First-principles data

With r2SCAN on r2SCAN+rVV10 geometries, we obtain for a surface Ir atom (bonded to 9 Ir, and to Xe of the adsorbate; level with the adsorbate-free surface's top heavy atom) beside reacted XeF2 (split into Xe (on Ir) and 2 × F (on Ir)) on bare Ir(111) (coverage 0.98 per nm²) (remark: other products may be lower) an initial-state Bader charge of Ir (no core hole) of -0.01 e and a net Bader charge of the core-ionized iridium atom, core-hole charge included of -0.17 e.